According to TPSS, ScSCl (Pmmn) (remark: doubtful) has an average electron effective mass of 0.92 m₀.
At the MN15-L level, Sn₃GeS₄Se₄ (P222) shows an average electron effective mass of 0.56 m₀.
According to HSE06, HgLiCsSe₂ (I4̄m2) has an average electron effective mass of 0.19 m₀.
According to GLLB-SC, SrBaCl₄ (R3̄m) has an average electron effective mass of 0.43 m₀.